Simulation summary

Formula, Symmetry, Case, Theory, Result
berlinite aluminium orthophosphate, P3_121, +1% equibiaxial strain in (0001), PBE, CBM effective mass 0.52 m_e
Cu2GaAlO4, C2/m, -, PBE, ΔHf -1.69 eV/atom